- monoclinic HfO2, vanadium substituting for Hf, charge -2, spin 3/2, about C1 symmetry, nucleus: O with 2 Hf at 1.99 to 2.01 Å and 1 V at 2.09 Å, 2.09 Å from the atom with the most spin: PBEsol on HSE06 geometries isotropic ¹⁷O HFCC 1.87 MHz, ¹⁷O dipolar hyperfine coupling T (A∥ = a_iso + 2T) 0.82 MHz, C_Q(¹⁷O) -0.63 MHz, atomic spin population (Voronoi partitioning) 0.036 electrons
- hydroxylated monoclinic ZrO2(001), with 7.5 bridging OH per nm², band of the antisymmetric Zr-O stretch of OH bonded to two Zr (2 modes per cell) at the reacting site after the step O-H* + HfCl4 → O-HfCl3* + HCl, 1.1 nm² cell: DFT (PBEsol) (remark: not checked against measurements; the product may have lower forms; less sure, as it couples to atoms that were held) I_IR per cell (E ⊥ surface) 11 km/mol
- wurtzite GaN in P63mc, P on N's site next to Sc on Ga's site, net spin 1 μB at charge +1 and 0 μB at charge 0: DD-r²SCAN (remark: the pair isn't bound at some charges) donor level (+1/0) above E_v 0.49 eV, donor level (+1/0) below E_c 3.20 eV
- low quartz (SiO2), Va(O)-Ge(Si) complex, spin state with total moment 1 μB for defect charge +1 and 0 μB for defect charge 0, metastable form of the defect at charge +1: hybrid DFT (HSE06) (remark: one charge is never the lowest (negative U); the carrier changes its orbital on the way; such barriers missed their lab check, and real ones can be far lower) ΔE_b for h⁺ capture (Marcus), initial charge state 0 0.08 eV
- SiO2 on the polar planes of GaN, N atom (bonded to 1 Si at 1.77 Å and 3 Ga at 1.94 to 2.00 Å; bonded to the added Si; 1.5 Å into the GaN from the interface at the Ga face (0001) of GaN) at a Ga dangling bond (backed by three N) with Si in place of the Ga (charge +1; spin moment 1 μB; 0.8 Å into the GaN from the interface at the Ga face (0001) of GaN) in a stack: r²SCAN ΔSCF on HSE06 geometries (remark: atoms' shifts narrowly missed their lab check; one small model of the interface; the mean of any spin-split line) N 1s CLS vs. the same atom with the defect absent 1.04 eV
- clean (0001) surface of ruthenium, band of the C-H stretch of CH3 bonded to N (the 3rd highest in wavenumber of 4 such; 3 modes per cell) at the reacting site after the step Ti(NMe2)4 → Ti(NMe2)3* + NMe2*, cell area 1.0 nm²: rev-vdW-DF2 (remark: the product may have lower forms) avg. bond length (stretching bonds) 1.116 Å
- hydroxylated (001) face of anatase-phase TiO2 bearing 4.7 terminal OH groups per square nanometer, N atom (bonded to H and 2 C) of intact adsorbed imidazole, areal coverage of 0.78 per square nanometer: r²SCAN ΔSCF on r²SCAN+rVV10 geometries (remark: not checked against measurements; the real surface's full reconstruction is left out) core-level N 1s binding-energy shift (relative to N bonded to H and 2 C in gaseous imidazole) 0.37 eV, initial-state part of the N 1s shift (relative to N bonded to H and 2 C in gaseous imidazole) 1.60 eV, final-state (screening) part of the N 1s shift (relative to N bonded to H and 2 C in gaseous imidazole) -1.23 eV
- corundum (Al2O3), Si(Al)-Hf(Al) complex, global-minimum configuration found for each charge state: DD-r²SCAN (remark: not checked against measurements) P_min (q = 0), lowest principal value of the elastic dipole tensor P_ij (P > 0 for expansion) 23.8 eV, intermediate principal elastic dipole component, charge 0 (sign convention: positive = expansive) 30.9 eV, elastic dipole tensor, max. principal value (q = 0, > 0 for expansion) 30.9 eV
- WSe2, tungsten recoil atom, 2H, bonded to 6 Se, 150-atom periodic cell, 0 K, lattice optimised with r2SCAN+rVV10, PKA direction about 3° off a bond, pointed at that neighbour, 3° from the closest bond, 131° off the c axis, path 0.1 Å from the Se atom lying 2.5 Å ahead: r²SCAN molecular dynamics (remark: not checked against measurements) excess energy of the relaxed damaged cell over the undamaged cell following a recoil of 17.2 eV 6.74 eV
- OsSi in Pm-3m, isolated [100] wire in vacuum, 0.81 nm in diameter,, wire stoichiometry Os6Si6, 12 atoms in the 1D unit cell, temperature 300 K, axial current flow: PBEsol on rescaled r²SCAN geometries (remark: not checked against measurements; functionals differ widely on its moments; its moments gain little, and may vanish with more k-points) ballistic conductance G_b with E_F shifted by -0.2 eV 5.75 G₀, ballistic conductance G_b with E_F shifted by -0.1 eV 5.50 G₀, ballistic conductance G_b with E_F shifted by +0.1 eV 5.97 G₀, ballistic conductance G_b with E_F shifted by +0.2 eV 6.13 G₀
- overall reaction HfBr4(g) + 2 Si2H6(g) = HfSi2(s) + 2 SiBr2(g) + 6 H2(g): optB88-vdW//rev-vdW-DF2 (remark: this method missed its lab check, putting depositions too far uphill) reaction energy (electronic) 3.20 eV, Gibbs free energy change at 200 °C for gaseous reactants and products each at 1 bar 0.23 eV, Gibbs free energy change at 300 °C for gaseous reactants and products each at 1 bar -0.32 eV, Gibbs free energy change at 400 °C for gaseous reactants and products each at 1 bar -0.88 eV
- clean GaAs(110), reaction SbH3(g) → SbH2* + H* (dissociative adsorption; SbH2 goes to the Ga atom and H to the As atom) at two bonded surface atoms (bare Ga and bare As), 1.35 nm² cell: r²SCAN+rVV10 q_Bader of the reacting As atom at the TS -0.50 e, q_Bader of the reacting Ga atom at the TS 0.67 e, q_Bader of the reacting Sb atom at the TS 0.65 e, q_Bader of the reacting H atom at the TS -0.22 e
- amorphous In-Zn oxide (In:Zn = 1:1), O atom (neighbours Zn at 1.93 Å (which has 4 O), Zn at 1.97 Å (4 O), In at 2.11 Å (6 O), Zn at 2.11 Å (4 O)), defect-free, quenched sample 5: HSE06 ΔSCF on r²SCAN geometries (remark: not checked against measurements; a learned potential made the glass) O 1s core-level binding energy shift relative to the O average in the defect-free film 0.08 eV
- Si0.5Ge0.5(100)-(2×1), with one H on each dimer atom, after adsorbing 3.3 HCl per nm², reaction HCl(g) → HCl(surface, split or whole), 1.23 nm² cell: (RPA+rSE)@PBEsol//r²SCAN+rVV10 (remark: r2SCAN+rVV10 missed its lab check on metals; a rebuilt layer, which a real surface needn't reach; one random arrangement of the alloy) cumulative average reaction energy up to this coverage, starting from zero -0.95 eV
- the gas-phase protolysis MnCp2 + CH3C(O)OH → Mn(CH3C(O)O)Cp + CpH: ωB97X-D3(BJ) (remark: a ground state's spin is unsure) activation entropy at 298 K and 1 bar (from separated reactants, sextet path) -160.6 J/(mol K), zero-point contribution to the activation enthalpy (from separated reactants, sextet path) -12.0 kJ/mol
- zero-bias junction of FE Hf0.5Zr0.5O2(001) (Pca2_1) with Ta-terminated TaN(111) on both sides, thickness 8 cation planes, ordered alloy, NaCl-type TaN strained to the film, abrupt single-domain model, cubic fluorite as the polarization reference, top interface with 1/2 additional O per outermost cation, polarization down (away from the top): r²SCAN+rVV10 (remark: not checked against measurements; an electrode reconstructed) normalized out-of-plane polarization P/P_bulk in the middle of the film 117 %